DFT results

Pt2Sn2S7Te (space group Cm), [001], [010] shear strain component = +3.6% / PET-MAD-S 1.6 (machine-learned potential) / lowest optical phonon at the zone centre (negative if imaginary) 70.07 cm⁻¹
Zr3Sb (space group Pmmn) / PET-MAD-S 1.6 (machine-learned potential) / lowest optical phonon at the zone centre (negative if imaginary) -35.43 cm⁻¹